NbS3 (P21/m) by r2SCAN+D4 => maximum magnetic moment on an individual atom 0.30 μ_B, spontaneous magnetization 0.00 T, magnitude of the spin polarisation of the Fermi-level density of states 0.00 %, energy change from FM to the most stable non-FM ordering -5 meV per magnetic atom
La₅GaSn₂ (No. 140) by r2SCAN+rVV10 (remark: the magnetic order is undecided) => maximum magnetic moment on an individual atom 0.34 μ_B, spontaneous magnetization 0.12 T, magnitude of the spin polarisation of the Fermi-level density of states 47 %
CrFeAs₄ (No. 10) by r²SCAN => maximum magnetic moment on an individual atom 2.51 μ_B, spontaneous magnetization 0.00 T, magnitude of the spin polarisation of the Fermi-level density of states 0.00 %, energy change from FM to the most stable non-FM ordering -67 meV per magnetic atom
LaYbS3 (Cmcm) by r2SCAN+rVV10 => maximum magnetic moment on an individual atom 0.74 μ_B, spontaneous magnetization 0.00 T, magnitude of the spin polarisation of the Fermi-level density of states 0.00 %, energy change from FM to the most stable non-FM ordering -17 meV per magnetic atom
Cu₃NiO₆ (No. 10) by r²SCAN => maximum magnetic moment on an individual atom 0.82 μ_B, spontaneous magnetization 0.00 T, magnitude of the spin polarisation of the Fermi-level density of states 0.00 %, energy change from FM to the most stable non-FM ordering -9 meV per magnetic atom
Pr₂Mn₄Co₁₃ (No. 160) by r²SCAN (remark: 4f moments left out) => maximum magnetic moment on an individual atom 3.40 μ_B, spontaneous magnetization 1.51 T, magnitude of the spin polarisation of the Fermi-level density of states 51 %, energy change from FM to the most stable non-FM ordering 25 meV per magnetic atom [observed: Pr2Mn4Co13 (phase not stated): saturation moment per atom = 1.26 μB (77 K)]
orthorhombic gadolinium ferrite by r²SCAN (remark: the magnetic order is undecided) => maximum magnetic moment on an individual atom 6.85 μ_B, spontaneous magnetization 0.00 T, energy change from FM to the most stable non-FM ordering -150 meV per magnetic atom [observed: saturation magnetisation = 0.00942 T (orthoferrite, weak net moment of canted antiferromagnet)]
Cu₂₀TaO₁₂(AsO₄)₇ (No. 1) by r2SCAN+U => maximum magnetic moment on an individual atom 0.70 μ_B, spontaneous magnetization 0.00 T, energy change from FM to the most stable non-FM ordering -10 meV per magnetic atom
Ni₅HfO₄(BO₃)₂ (No. 62) by r2SCAN+U => maximum magnetic moment on an individual atom 1.70 μ_B, spontaneous magnetization 0.00 T, energy change from FM to the most stable non-FM ordering -16 meV per magnetic atom
PaVB4 (Pbam) by r²SCAN => maximum magnetic moment on an individual atom 0.69 μ_B, spontaneous magnetization 0.00 T, magnitude of the spin polarisation of the Fermi-level density of states 0.00 %, energy change from FM to the most stable non-FM ordering -32 meV per magnetic atom
Sr₂NiRh (No. 38) by r²SCAN => maximum magnetic moment on an individual atom 0.49 μ_B, spontaneous magnetization 0.00 T, magnitude of the spin polarisation of the Fermi-level density of states 0.00 %, energy change from FM to the most stable non-FM ordering -7 meV per magnetic atom
Zr₁₅ReO₃₂ (No. 1) by r²SCAN (remark: the magnetic order is undecided) => maximum magnetic moment on an individual atom 1.41 μ_B, spontaneous magnetization 0.06 T, energy change from FM to the most stable non-FM ordering -1 meV per magnetic atom
Gd₃InSi (No. 140) by r²SCAN => maximum magnetic moment on an individual atom 7.45 μ_B, spontaneous magnetization 0.00 T, magnitude of the spin polarisation of the Fermi-level density of states 0.00 %, energy change from FM to the most stable non-FM ordering -22 meV per magnetic atom
Bi₄Cu₃V₂O₁₄ (No. 2) by r2SCAN+U => maximum magnetic moment on an individual atom 0.68 μ_B, spontaneous magnetization 0.00 T, energy change from FM to the most stable non-FM ordering -7 meV per magnetic atom
MnSn₁₅O₃₂ (No. 69) by B3LYP (remark: the magnetic order is undecided) => maximum magnetic moment on an individual atom 2.68 μ_B, spontaneous magnetization 0.06 T
Mn2Fe3Ga3 (C2/m) by r²SCAN => maximum magnetic moment on an individual atom 3.33 μ_B, spontaneous magnetization 1.57 T, magnitude of the spin polarisation of the Fermi-level density of states 12 %, energy change from FM to the most stable non-FM ordering 8.9 meV per magnetic atom